First-principles data

compound, symmetry, system, functional, remark, result
h-BN, P63/mmc, "vacancy of N next to interstitial H, at the measured lattice, charge +1, spin 1/2, about Cs symmetry, nucleus: B with 3 N at 1.44 to 1.49 Å, 2.43 Å from the atom with the most spin, mean of 2 alike", r²SCAN on HSE06 geometries, this charge is never the stable one; in a test radical the isotropic part was over 25% off the all-electron value, isotropic hyperfine parameter a for ¹¹B 7.10 MHz; ¹¹B anisotropic hyperfine constant b (A∥ = a + 2b) 0.88 MHz
Ni2Ga3, #164, -, GGA-PBEsol, not checked against measurements, "resistivity–mean free path product for transport along a, constant-λ approximation 11.3 ×10⁻¹⁶ Ω m²; resistivity–mean free path product for transport along c, constant-λ approximation 17.6 ×10⁻¹⁶ Ω m²; direction-averaged ρ₀λ product (constant mean free path approximation) 12.9 ×10⁻¹⁶ Ω m²"
amorphous Ga-Zn oxide (Ga:Zn = 5:1), -, "Ga atom (bonded to 5 O; 2.67 Å from the defect) at interstitial H (charge +1; as a hydroxyl; nearest metals Ga at 2.3 Å, Ga at 2.4 Å, Zn at 2.4 Å, Ga at 2.7 Å and Ga at 2.8 Å)", LAK on r²SCAN geometries, such values missed their lab check; a learned potential made the glass, NQCC C_Q for Ga-71 -17.0 MHz
single Sb atom on freestanding 1H-WS2 monolayer with an S divacancy formed by removing the top and bottom S atoms of one column, -, "as adsorbed, periodic sheet model with 79 atoms", HSE06+rVV10 on r²SCAN+rVV10 geometries, -, "HOMO level, with the atom-side vacuum level as zero -5.94 eV; ε_LUMO relative to E_vac on the atom's side -5.25 eV"
Mo((CH3)3CN)2(CH3NCH2)(N(CH3)2) adsorbed on Mo(110) precovered with 14.3 Si per nm², -, 1.75 nm² cell, rev-vdW-DF2, the surface itself rearranges; an adsorbed state may be short-lived, minimum adsorbate–surface Mo–Si distance 2.47 Å; minimum adsorbate–surface C–Si distance 1.91 Å; minimum adsorbate–surface N–Si distance 1.77 Å; longest Mo-N bond length in the adsorbate 2.33 Å; longest C-N bond length in the adsorbate 1.53 Å; longest C-C bond length in the adsorbate 1.55 Å
vacuum-separated ZrO2 (111) slab containing 8 cation planes and constructed from the non-centrosymmetric orthorhombic structure (space group Pca2_1), -, "bulk P along [001], H2O surface density of 4 per 46 Å² on each of the two faces", r²SCAN+rVV10, this method missed its lab check; includes the effect of the field from its faces' net charge, E_ads per H2O on the clean slab (negative if exothermic) -1.264 eV
"adsorbed P atoms on the Ru/Si-terminated RuSi(110) facet, CsCl prototype", -, cell cross-section 0.97 nm^2, r²SCAN+rVV10//rev-vdW-DF2, not checked against measurements; lies above a mixture of thinner and denser layers in rev-vdW-DF2, "ΔEf per adsorbate at 12.3 nm^-2 vs. PH3(g) and H2(g), mean -0.53 eV"
pristine Cu(111), -, "ordered monolayer of the phosphonic acid C11H23O3P (R-PO(OH)2 → RPO3H* + ½ H2, R = undec-10-enyl), 1-molecule cell, 4.55 molecules/nm²", optB88-vdW on rev-vdW-DF2 geometries, not checked against measurements, "average reaction energy per adsorbate (uncoated surface and gas as reference, negative = favourable) -2.63 eV"
H interstitial near the amorphous HfO2/amorphous In3GaZn2O8 interface, -, "host a-In3GaZn2O8, depth from interface 1: 3.0 Å, bonded neighbors: 1 O at q = +1, 1 Hf and 1 Zn at q = -1", TASK, one site in one model; its depth differs with its charge; the same calculation in HSE06 missed its lab check, "spacing of the (q/q−1) and (q+1/q) charge transition levels, U_eff = ε(q/q−1) − ε(q+1/q), at q = 0 -4.43 eV"
"2-atom Bi cluster on bare NiSi(010), in the setting Pnma, whose b is the shortest axis", -, "energetically lowest form found, including reactive binding to the surface", r²SCAN+rVV10, "this method missed its lab check; may include a change of the surface itself; it reacts with the surface, and a lower structure may well be missing; the thin slab distorts; the surface is metastable, as it has a lower form", "energy gain per atom on clustering of isolated adatoms (positive if clustering is favorable) 0.05 eV; average binding energy per atom of the supported cluster, free-atom reference (positive = bound) 3.52 eV"
"wurtzite-type ZnO(10-10), clean surface", -, "reaction ZnCl2(PMe3)* + 2 H* (on O) → Zn vacancy holding 2 H + ZnCl2(PMe3)(g) at a top Zn atom (originally bonded to 3 O), 1.34 nm^2 surface supercell", HSE06-D3(BJ)//r²SCAN+rVV10, not checked against measurements; a state may be metastable, desorption energy of the volatile etch product 3.47 eV
low quartz (silica), -, "complex formed by a copper interstitial and carbon substituting for oxygen, C1 geometry, q = -1", HSE06 at r²SCAN's lattice, -, average C–Si bond length over 3 bonds to the defect C 1.745 Å